Calculated properties

Within r2SCAN, hexagonal Zr₅FeSb₃ (P6₃/mcm, hexagonal) is found to have a formation energy of -0.70 eV atom⁻¹.

Within r2SCAN+D4, rhombohedral P₈S₁₉ (R3, rhombohedral) is found to have a formation energy of -0.03 eV atom⁻¹.

hexagonal Ba₂AuN (P6₃/mmc, hexagonal) was studied in r2SCAN, where its formation energy equals -0.68 eV atom⁻¹.

tetragonal KLiSe (P4/nmm, tetragonal) was studied in PBE, where its formation energy equals -1.23 eV atom⁻¹.

Within PBE, hexagonal ErPdGe (P-62m, hexagonal) is found to have a formation energy of -0.95 eV atom⁻¹.

rhombohedral Ca₄PtP₂ (R-3m, rhombohedral) was studied in HSE06, where its formation energy equals -1.05 eV atom⁻¹.

Within r2SCAN, Sr2NI (R-3m) is found to have a formation energy of -1.30 eV atom⁻¹.

orthorhombic Tl₂Se (Cmc2₁, orthorhombic) was studied in r2SCAN+rVV10, where its formation energy equals -0.41 eV atom⁻¹. In experiments on Tl2Se (tetragonal, P4/n), the formation enthalpy is -93.3 kJ/mol (298 K).

rhombohedral Ti₂CO (R-3m, rhombohedral) was studied in r2SCAN, where its formation energy equals -1.96 eV atom⁻¹.

Within r2SCAN, cubic TaRu₃ (Fm-3m, cubic) is found to have a formation energy of 0.04 eV atom⁻¹.

monoclinic SiBN₂H (P2₁, monoclinic) was studied in r2SCAN, where its formation energy equals -0.94 eV atom⁻¹.

tetragonal NpP₂ (I4mm, tetragonal) was studied in r2SCAN, where its formation energy equals -0.99 eV atom⁻¹.

Fr2LiCeF6 (Fm-3m) was studied in r2SCAN+U, where its formation energy equals -3.51 eV atom⁻¹.

trigonal La₂GaI₂ (P-3m1, trigonal) was studied in r2SCAN+rVV10, where its formation energy equals -1.22 eV atom⁻¹.

Within r2SCAN+U, PuVO4 (I41/a) is found to have a formation energy of -3.03 eV atom⁻¹.

Within HSE06, orthorhombic K₂CuTaS₄ (Fddd, orthorhombic) is found to have a formation energy of -1.21 eV atom⁻¹.